Calculated properties

We ran HSE06 on the F_O defect in amorphous InGaZnO4 (averaged over 4 sites where the replaced O was coordinated by 3 In and 1 Zn) (remark: a learned potential made the glass; not checked against measurements) and found that its energy of reaction of ½F2 with the oxygen vacancy of charge 0 to give a filled site of charge +1 (Fermi level at the bottom of the conduction band, negative if energetically favourable) is -3.94 eV and its energy of reaction of ½F2 with the oxygen vacancy of charge +2 to give a filled site of charge +1 (Fermi level at the bottom of the conduction band, negative if energetically favourable) is -4.88 eV.